Computed values

amorphous MoO3 with 4.1 OH per nm² (a model of molybdenum's native oxide), tetrakis(dimethylamido)hafnium adsorbed on a full inhibitor layer of pyridine (bound by pyridine → C5H4N* + H*; 2.0 per nm²), 1.46 nm² cell | r²SCAN+rVV10 (remark: one patch of a glass that a learned potential made) | d_min(N_molecule–H_surface): 1.65 Å | elevation of the precursor's Hf above the highest non-hydrogen atom of the undisturbed layer: 0.5 Å | total Bader charge of the adsorbed molecule: 0.11 e
rutile SnO2(110), hydroxylated (terminal OH: 4.7 nm⁻², bridging OH: 4.7 nm⁻²), (cyclopentadienyl)tris(dimethylamido)hafnium adsorbed, 1.29 nm² cell | r²SCAN+rVV10 (remark: an electron probably moves on adsorption; sensitive to the slab's thickness) | d_min(N_molecule–H_surface): 2.04 Å | total Bader charge of the adsorbed molecule: 0.11 e
non-crystalline Si3N4 with 4.3 surface NH2 and 4.3 surface NH per square nanometer, bis(N,N'-diisopropylacetamidinato)cobalt adsorbed, 2.33 nm² cell | r²SCAN+rVV10 (remark: one patch of a glass that a learned potential made; the slab has a lower form) | d_min(N_molecule–H_surface): 2.15 Å | total Bader charge of the adsorbed molecule: -0.01 e
amorphous HfO2 with 6.7 OH/nm², tetrakis(dimethylamido)hafnium adsorbed on a full inhibitor layer of (3-aminopropyl)triethoxysilane (bound by APTES + H* → SiC7H18NO2* + C2H6O; 1.7 per nm²), less one molecule per cell,, 1.19 nm² cell | r²SCAN+rVV10 (remark: one patch of a glass that a learned potential made; the reference layer relaxed to a lower form) | d_min(N_molecule–H_surface): 1.68 Å | d_min(Hf_molecule–O_surface): 2.28 Å | elevation of the precursor's Hf above the highest non-hydrogen atom of the undisturbed layer: -0.1 Å | total Bader charge of the adsorbed molecule: 0.04 e
α-cristobalite SiO2(101) with 4.9 NH2 per nm², (cyclopentadienyl)tris(dimethylamido)hafnium adsorbed, 1.63 nm² cell | r²SCAN+rVV10 (remark: the slab has a lower form; the surface is metastable, as it has a lower form) | d_min(N_molecule–H_surface): 2.22 Å | total Bader charge of the adsorbed molecule: 0.02 e
disordered RuO2 layer on Ru(0001), with 3.8 OH per nm² (a model of ruthenium's native oxide), tetrakis(dimethylamido)hafnium adsorbed on a full inhibitor layer of acetylacetone (enol) (bound by Hacac + OH* → C5H7O2* + H2O; 2.5 per nm²), less one molecule per cell,, 1.57 nm² cell | r²SCAN+rVV10 (remark: one patch of a glass that a learned potential made) | d_min(N_molecule–H_surface): 1.97 Å | elevation of the precursor's Hf above the highest non-hydrogen atom of the undisturbed layer: -0.5 Å | total Bader charge of the adsorbed molecule: 0.11 e